Within r2SCAN with HSE06 band edges, a Cl substitutional on O (ClO) in BaCu2O2 (I41/amd, no. 141) (optimal growth conditions for forming the defect) is found to have an energy of defect formation with the Fermi level at the gap centre of 2.71 eV.
Within DFT (r2SCAN), a neutral S vacancy in BiCu3S4 (I-42m) (S-rich) is found to have a defect formation enthalpy ΔH_f of 0.43 eV.
Within r2SCAN with HSE06 band edges, a silver-on-thulium antisite defect in AgSe₂Tm (P2₁2₁2₁, No. 19) (remark: further charges may be stable; 4f levels left out) is found to have a trap level E_t − E_v (-1/-2) of 0.21 eV and a trap depth E_c − E_t (-1/-2) of 1.84 eV.
the KYO2 (10-11) surface (R-3m, no. 166) (terminated by half a layer of K over O, from the bulk band edges) was studied in DFT (r2SCAN), where its conduction band minimum below the vacuum level equals -0.71 eV.
A Se vacancy defect (VSe) in CuInGeSe4 (I-4, no. 82) was studied in DD-RSH-CAM, where its trap level E_t − E_v (+2/0) equals 0.33 eV, its trap depth E_c − E_t (+2/0) equals 1.86 eV, its trap level E_t − E_v (0/-1) equals 1.87 eV, its trap depth E_c − E_t (0/-1) equals 0.32 eV, its trap level E_t − E_v (-1/-2) equals 1.95 eV and its trap depth E_c − E_t (-1/-2) equals 0.24 eV.
A N substitutional on S (NS) in enargite-type copper thiophosphate (Wyckoff position 2a (0, 0.14, 0.62)) was studied in r2SCAN with HSE06 band edges, where its number of unpaired electrons (q = 0) equals 1 and its number of unpaired electrons (q = -1) equals 0.00.
Within DFT (r2SCAN), the (0001) surface of SrPdTeO6 (P312) (ending in half a plane of Sr over 3 O) is found to have an occupied surface-state energy referenced to the valence band top of 0.14 eV and a direction-averaged surface stress (tensile positive) of -0.9 N/m.
Within PBE0, the N–H complex (N_O–H_i) in B4 zinc oxide is found to have a trap level E_t − E_v (+1/0) of 0.65 eV.
Within r2SCAN with HSE06 band edges, Al on Ge's site in Mg2SnGeN4 (Pmn21) (remark: further charges may be stable) is found to have a full width at half maximum of the emission band at 300 K for electron capture at charge 0 of 0.45 eV.
The (001) surface of Gd2Si2O7 (P-1) (ending in O over 2 O, from the bulk band edges) was studied in DFT (r2SCAN), where its conduction band minimum below the vacuum level equals 3.16 eV.
the gamma-manganese tetraphosphide (010) surface (terminated by 2 P over P) was studied in DFT (r2SCAN), where its specific surface energy equals 1.56 J/m2.
C14H6Ag2N2NiO10 (P-1, no. 2) was studied in r2SCAN+rVV10, where its out-of-plane distance between a layer's outermost nuclei equals 11.79 angstrom, its interlayer distance in the bulk crystal equals 8.28 angstrom and its shortest distance between atoms in adjacent layers equals 1.92 angstrom.
Within hybrid DFT (HSE06), the Ba(NO3)Cl (001) surface (Pnma, no. 62) (terminated by Cl over Ba, from the bulk band edges) is found to have an ionization potential (IP) of 7.85 eV.
Within DFT (r2SCAN), the (100) surface of Aurivillius-phase SrBi2Ta2O9 (Cmc21) (ending in half a plane of O over Bi, from the bulk band edges) is found to have a conduction band minimum below the vacuum level of 5.01 eV. In the lab, SrBi2Ta2O9 (Cmc21) shows an electron affinity of 3.4 eV (film, XPS).
A chemically disordered alloy of Cu2Cd0.7Zn0.3GeTe4 (I-42m, no. 121) was studied in r2SCAN+rVV10, where its mixing enthalpy equals 0.8 meV per atom, its regular solution parameter Ω equals 0.030 eV per shared site, its theoretical density equals 6.05 g/cm^3 and its relative excess volume V^E/V_Vegard equals 0.0 %.
Within DFT (r2SCAN), the Ti2Ir (101) surface (I4/mmm, no. 139) (terminated by Ti over Ir) is found to have an outward relaxation of surface Ti atoms relative to the slab center of -0.05 angstrom.
Interstitial Si (Si_i) in benitoite-type BaSi4O9 was studied in r2SCAN with HSE06 band edges, where its trap level E_t − E_v (+4/+2) equals 1.73 eV, its trap depth E_c − E_t (+4/+2) equals 4.46 eV, its trap level E_t − E_v (+2/+1) equals 2.95 eV, its trap depth E_c − E_t (+2/+1) equals 3.23 eV, its trap level E_t − E_v (+1/0) equals 4.57 eV and its trap depth E_c − E_t (+1/0) equals 1.61 eV.
Within DFT (r2SCAN), the Sc4Zn2InGa (0001) surface (R-3m, no. 166) (terminated by half a layer of In over Sc) is found to have a specific surface energy of 1.46 J/m2.
Within DFT (r2SCAN), a neutral Bi vacancy defect (VBi) in Aurivillius-phase Bi2W2O9 (Pbcn, no. 60) (Bi-rich) is found to have an unrelaxed formation energy E_f of 9.00 eV and a ΔM_net of 1 Bohr magnetons.
Li2SnCl6 (P-31m, no. 162) was studied in hybrid DFT (HSE06), where its calculated monolayer energy gap equals 4.79 eV.
Within r2SCAN+U, the (101) surface of Mn3Nb(PO4)4 (P1) (ending in 2 O over O, from the bulk band edges) is found to have a conduction band minimum below the vacuum level of 6.56 eV.
Within r2SCAN+rVV10, a (001) slab of VO(S2O7)(SO4) (P-1, no. 2) (terminated by O over 2 O) (remark: The electron affinity lies outside the usual range, so it may be wrong) is found to have a specific surface energy of 0.12 J/m2.
Sr2P2S6 (P21/c) was studied in r2SCAN with HSE06 band edges (remark: only lower bounds), where its p-type Fermi-level pinning energy relative to the valence band maximum equals 0.04 eV and its depth of the n-type pinning level below E_C equals 1.25 eV.
A H interstitial (H_i) in Rb2AgNbS4 (Fddd, no. 70) was studied in r2SCAN+rVV10 with HSE06 band edges, where its no-phonon line energy for hole trapping by the defect in charge state 0 equals 1.82 eV, its relaxation energy for hole capture in charge state 0 equals 0.44 eV, its average phonon energy ⟨ħω⟩ for hole trapping at a defect of charge 0 equals 40 meV, its lower bound on the Huang–Rhys factor S for hole capture in charge state 0 equals 11.1, its classical activation barrier to radiationless hole capture at a centre of charge 0 equals 1.07 eV and its photoluminescence peak energy for radiative recombination of a valence-band hole with the defect in charge state 0 equals 1.37 eV.
PbGeS3 (P21/c, no. 14) was studied in r2SCAN+rVV10, where its layer exfoliation energy equals 24.8 meV Å⁻², its E_exfol/atom equals 88 meV per atom, its ionization potential of the 2D sheet equals 6.17 eV and its electron affinity E_EA of the free-standing monolayer equals 3.52 eV.
α-iron tetraphosphide was studied in DFT (r2SCAN), where its formation energy equals -0.35 eV atom⁻¹.
Within hybrid DFT (HSE06), the BiCuPdS3 (100) surface (P212121, no. 19) (terminated by Bi over Cu, half a layer of S, Bi, 2 Pd, Cu and 6 S, from the bulk band edges) is found to have a conduction band minimum below the vacuum level of 2.72 eV.
The B–vacancy complex (BSi–VSi) in 4H-silicon carbide was studied in hybrid DFT (HSE06) (remark: B_Si–v_Si can rearrange into a lower defect), where its trap level E_t − E_v (-1/-2) equals 1.78 eV, its trap depth E_c − E_t (-1/-2) equals 1.36 eV, its trap level E_t − E_v (-2/-3) equals 2.68 eV and its trap depth E_c − E_t (-2/-3) equals 0.46 eV.
Within hybrid DFT (HSE06), the (100) surface of Sr2SnS5 (P21212) (ending in half a plane of Sr2S2 over S, from the bulk band edges) is found to have an ionization potential (IP) of 5.05 eV.
Within r2SCAN with HSE06 band edges, F vacancy in GaF3 (R-3c) is found to have a no-phonon line energy for hole trapping by the defect in charge state -1 of 5.73 eV, a relaxation energy for hole capture in charge state -1 of 2.57 eV, an average phonon energy ⟨ħω⟩ for hole trapping at a defect of charge -1 of 42 meV, a lower bound on the Huang–Rhys factor S for hole capture in charge state -1 of 60.5, a classical activation barrier to radiationless hole capture at a centre of charge -1 of 0.98 eV and a photoluminescence peak energy for radiative recombination of a valence-band hole with the defect in charge state -1 of 3.17 eV.
An As substitutional on Se (AsSe) in Cu3PSe3S (Cm, no. 8) (Wyckoff position 2a (0.16, 0, 0.76)) was studied in r2SCAN with HSE06 band edges, where its trap level E_t − E_v (0/-1) equals 0.15 eV and its trap depth E_c − E_t (0/-1) equals 0.97 eV.
Within r2SCAN+rVV10, the (110) surface of Tl5Te2Cl (I4/mcm) (ending in half a plane of Tl4Te2 over 2 Tl) is found to have a specific surface energy of 0.36 J/m2.